Computed values

According to DFT (r2SCAN), a regular Si atom (as a self-trapping site) near the interface of SiO2 on the polar faces of 4H-SiC (1.4 Å into the amorphous SiO2 from interface 1, the Si face, (0001), of 4H-SiC against SiO2, at a site bonded to 4 O) (remark: one site in one model; shallow levels aren't counted) has a stable charge across the gap of 4H-SiC of 0.00 e.